Calculated properties

r2SCAN+rVV10 run on LiIn5Te8 (space group P-42m) finished: mean atomic volume = 34.9 Å³/atom
DFT-r2SCAN run on Zn2Sn2SbP3 (space group C2, monoclinic) finished: high-frequency dielectric constant ε_∞ (r2SCAN) = 12.34
r2SCAN+U+rVV10 run on Mn3In2F8 (space group C2/m, monoclinic) (remark: the magnetic order is undecided) finished: magnetic moment = 0.00 μB/atom
r2SCAN+U run on CaMnO3 (space group Pnma, orthorhombic) finished: magnetic moment = 0.00 μB/atom
evGW0 from r2SCAN run on InAsSe (space group Pnma, orthorhombic) finished: smallest direct gap from eigenvalue self-consistent GW0 = 1.54 eV
DFT-r2SCAN run on MgRh2Si (space group Fm-3m, cubic) finished: shear modulus G = 92 GPa, modulus of elasticity in tension = 238 GPa
r2SCAN+rVV10 run on PrPtBi (space group F-43m) finished: crystallographic density D_x = 11.30 g/cm^3, energy above the convex hull of competing phases = -91 meV per atom, N(E_F) = 0.01 per eV per atom
DFT-r2SCAN run on DyIrSi (space group Pnma, orthorhombic) finished: shear modulus G = 78 GPa, modulus of elasticity in tension = 201 GPa
r2SCAN+rVV10 run on Ag2Ga2Te3Se (space group C2, monoclinic) finished: mean atomic volume = 28.7 Å³/atom
DFT-HSE06 run on Ba2PdO4 (space group I4/mmm, tetragonal) finished: calculated band gap = 0.00 eV
DFT-r2SCAN run on ZrSi2O6 (space group C2/c), (111) surface finished: ionization potential = 6.82 eV
DFT-r2SCAN run on Hf5MnZn4 (space group P4/mmm, tetragonal), (100) facet, spin polarisation off finished: specific surface energy = 2.31 J m⁻²